Formula  Symmetry  System  Theory  Calculated energy gap between occupied and unoccupied states [eV]
orthorhombic SnSi3O8  Cmmm, #65  silver-for-silicon substitution (AgSi) (site 2 of 2), 1 in 6  PBEsol+D3(BJ)  0.000
rhombohedral Ti3NiO6  R3, #146  nitrogen-for-oxygen substitution (NO) (site 1 of 2), 16.7% N  optB88-vdW  0.000